Calculated properties

Within ωB97M-V//ωB97X-D3(BJ), the gas-phase dissociative ionization e⁻ + MoCl4Br → MoCl4⁺ + Br + 2 e⁻ (remark: not checked against measurements) is found to have a reaction threshold energy from thermochemistry at 0 K of 9.97 eV.

the SnH⁺ + CF3⁻ channel in the electron-impact ion-pair dissociation of gas-phase SnH(CF3) was studied in B2GP-PLYP-D3(BJ)//ωB97X-D3(BJ) (remark: not checked against measurements), where its reaction threshold energy from thermochemistry at 0 K equals 7.93 eV.

Within B2GP-PLYP-D3(BJ)//ωB97X-D3(BJ), the gas-phase dissociative ionization e⁻ + SiH2(NEt2) → SiH2 + NEt2⁺ (rearranged) + 2 e⁻ (remark: not checked against measurements) is found to have a reaction threshold energy from thermochemistry at 0 K of 8.08 eV.

the electron-attachment-induced cleavage of vapor-phase TiCl2(NH2) into neutral TiCl(NH2) and the atomic chlorine anion was studied in r²SCAN-D4//ωB97X-D3(BJ) (remark: not checked against measurements), where its reaction threshold energy from thermochemistry at 0 K equals 1.40 eV.

Within CCSD(T)//ωB97X-D3(BJ), the gas-phase ion-pair formation e⁻ + VOF3 → VOF2⁺ + F⁻ + e⁻ (remark: not checked against measurements; some of this molecule's thresholds have a large triples correction) is found to have a reaction threshold energy from thermochemistry at 0 K of 11.96 eV.

Within ωB97M-V//ωB97X-D3(BJ), the gas-phase dissociative ionization e⁻ + BMeF2 → BMeF⁺ + F + 2 e⁻ (remark: not checked against measurements) is found to have a reaction threshold energy from thermochemistry at 0 K of 14.21 eV.

the gas-phase dissociative ionization e⁻ + PhCOOH → C7H5O2⁺ (SMILES [O]C(=O)c1ccccc1) (rearranged) + H + 2 e⁻ (parent molecule: benzoic acid) was studied in PBE0-D3(BJ)//ωB97X-D3(BJ), where its reaction threshold energy from thermochemistry at 0 K equals 12.01 eV.

Within B2GP-PLYP-D3(BJ)//ωB97X-D3(BJ), the gas-phase dissociative electron attachment e⁻ + MoO2Cl(NEt2) → MoO2Cl + NEt2⁻ (remark: not checked against measurements) is found to have a reaction threshold energy from thermochemistry at 0 K of 3.27 eV.